[r2SCAN+rVV10] Y2GeI2 [R-3m]: field gradient Vzz (I) = 1.17 ×10²¹ V/m², field gradient's asymmetry (I) = 0.00, quadrupole coupling size (I) = 19.5 MHz, highest NQR line (I) = 5.85 MHz
[DFT-r2SCAN] Y2Zn16Al [R3m]: field gradient Vzz (Al) = -2.16 ×10²¹ V/m², field gradient's asymmetry (Al) = 0.00, quadrupole coupling size (Al) = 7.67 MHz, highest NQR line (Al) = 2.30 MHz
[DFT-r2SCAN] Ba2ZnSbO6 [R-3m]: field gradient Vzz (Sb) = 1.00 ×10²¹ V/m², field gradient's asymmetry (Sb) = 0.03, quadrupole coupling size (Sb) = 13.2 MHz, highest NQR line (Sb) = 3.95 MHz
[DFT-r2SCAN] Y2ScIn2 [Immm]: field gradient Vzz (Y) = 4.30 ×10²¹ V/m², field gradient's asymmetry (Y) = 0.44, field gradient Vzz (Sc) = 4.17 ×10²¹ V/m², field gradient's asymmetry (Sc) = 0.50, quadrupole coupling size (Sc) = 22.2 MHz, highest NQR line (Sc) = 4.64 MHz
[DFT-r2SCAN] V2Co2Au [P4/mbm]: field gradient Vzz (V) = 3.42 ×10²¹ V/m², field gradient's asymmetry (V) = 0.58, quadrupole coupling size (V) = 4.29 MHz, highest NQR line (V) = 0.888 MHz, field gradient Vzz (Co) = 2.68 ×10²¹ V/m², field gradient's asymmetry (Co) = 0.02
[DFT-r2SCAN] Pt4InB [C2/c]: field gradient Vzz (In) = -11.8 ×10²¹ V/m², field gradient's asymmetry (In) = 0.17, quadrupole coupling size (In) = 220 MHz, highest NQR line (In) = 36.6 MHz, field gradient Vzz (B) = 0.47 ×10²¹ V/m², field gradient's asymmetry (B) = 0.35
[DFT-r2SCAN] AgBi2S3Cl [P21/m]: field gradient Vzz (Ag) = -2.27 ×10²¹ V/m², field gradient's asymmetry (Ag) = 0.51, field gradient Vzz (Cl) = -5.51 ×10²¹ V/m², field gradient's asymmetry (Cl) = 0.70, quadrupole coupling size (Cl) = 10.9 MHz, highest NQR line (Cl) = 5.87 MHz
[DFT-r2SCAN] BaYNi2P2 [P-3m1]: field gradient Vzz (Ba) = -18.7 ×10²¹ V/m², field gradient's asymmetry (Ba) = 0.00, quadrupole coupling size (Ba) = 107 MHz, highest NQR line (Ba) = 53.4 MHz, field gradient Vzz (Y) = -1.61 ×10²¹ V/m², field gradient's asymmetry (Y) = 0.00